r²SCAN gives ScRh3Si7 in R-3c, No. 167 a density of states within about 0.4 eV of the Fermi energy of 0.192 states/eV per atom.
GGA-PBEsol gives a neutral indium vacancy (site 2 of 2) in In2GaAl3Sb6 in P3m1, No. 156 (36-atom simulation cell, with respect to the elemental phases) (remark: doubtful) an E_f of 1.80 eV.
HSE predicts that Ga3AlPAs3 in P3m1 has a calculated minimum direct band gap of 1.630 eV.
HSE gives the (110) surface of Sc4FeGa3 in P4/mmm (4.5 Å film) a calculated bandgap energy of 0.00 eV.
LDA predicts that titanium-site chromium in Heusler TiCu2Al (on 1 of 8 sublattice sites) (remark: doubtful: it includes the strain energy of another functional's geometry) has a substitution energy of 1.94 eV.
GGA-PBEsol gives the CrAl (110) surface in Imma, No. 74 (film 8.6 angstroms in thickness) (remark: doubtful) an average nearest-neighbour interatomic distance of 2.398 Å, a slab thickness d between the centres of the outermost atoms of 7.427 Å and a closest atom–atom distance of 2.184 Å.
r²SCAN gives the (100) surface of Al5P4Sb in I-4 (8.8 Å film) an electron affinity χ of 4.49 eV.
HSE gives the (001) surface of ZrMoSi in Pnma (16.3 Å film) a density of states within about 0.2 eV of the Fermi energy of 0.441 states/eV per atom.